DFT results

hexagonal Ca2Cu3Ge(10-10) surface (space group No. 194), film 4.6 angstroms in thickness by r2SCAN => E_vac − E_F 2.70 eV
monoclinic Ir3Cu4Al3(1 0 0) surface (space group No. 10), film 5.6 angstroms in thickness by vdW-DF-C09 => E_vac − E_F 4.48 eV
Pd5Al6 (space group C2/m), (010) surface, 12.6 Å film by r2SCAN+rVV10 => E_vac − E_F 4.76 eV
monoclinic AgInSn3(1 0 0) surface (space group No. 12), film 9.2 angstroms in thickness by LDA => E_vac − E_F 4.17 eV